Simulation summary

When the (11-20) facet of cadmium germanium nitride (P3m1) (4.9 Å film) is calculated with GGA-PBEsol, the average distance from each atom to its closest neighbor is 1.905 Å, the slab thickness between the outermost nuclei is 3.782 Å and the shortest interatomic distance d_min is 1.762 Å.

When Zr substituting for Hf (Zr_{Hf}) in Hf3InN4 (Pm-3m) (1 in 24) is calculated with SevenNet-0 (machine-learned potential), the energy of substitution is 0.04 eV.

We ran GGA-PBE on the (001) facet of WIrO4 (P2_1/c) (10.4 Å film) and found that its work function Φ is 5.12 eV.

We ran HSEsol on Zn substituting for Bi (Zn_{Bi}) in a sheet of dibismuth tritelluride (12.5% Zn) (remark: doubtful) and found that its total spin moment ms of the cell is 0.500 Bohr magnetons and its maximum atom-resolved spin moment is 0.040 Bohr magnetons.

When MgZnAl4O8 (F-43m) is calculated with WC (remark: doubtful), the harmonic average of the effective mass of holes over crystal directions is 1.065 m_0.

We ran PW91 on a sheet of boron nitride (P-6m2) (5 layers) and found that its harmonic average of the effective mass of holes over crystal directions is 6.359 m_0.

When a neutral missing Ga atom (V_{Ga}) (site 1 of 2) in ordered In0.4Ga0.4Al0.2P (Cm) (30-atom cell) is calculated with PBE+D3(BJ) (remark: doubtful: the moment doesn't fit the electron count, so bands are partly filled on this k-mesh), the total spin moment ms of the cell is 1.177 Bohr magnetons and the maximum atom-resolved spin moment is 0.301 Bohr magnetons.

When a sheet of Sb2Se2Te (R3m) (2 layers) is calculated with LDA, the computed band gap Eg is 0.36 eV.

When TeSe (C2) is calculated with GGA-PBE, the formation enthalpy is -0.02 eV/atom.

When the (110) facet of zinc monoxide (P4_2/mnm) (13.7 Å film) is calculated with r²SCAN, the specific surface energy is 1.13 J/m^2.

We ran GGA-PBEsol on Zn substituting for Al (Zn_{Al}) in barium aluminum tantalate (P4/mmm) (1 in 4) and found that its unit-cell parameter a is 4.007 Å, its lattice constant c is 8.155 Å, its average distance from the dopant site to its 6 nearest neighbors is 2.163 Å and its relative variation of the volume per atom is 2.034 %.

We ran GGA-PBEsol on the (11-20) facet of PtCu2 (P-3m1) (4.0 Å film) and found that its average DOS within approximately ±0.2 eV of the Fermi level is 0.844 states/eV per atom.